Calculations on SrV2O6 (C2/c) with PBEsol+U (remark: doubtful) yield a hole effective mass mh* harmonically averaged over directions of 4.316 m0.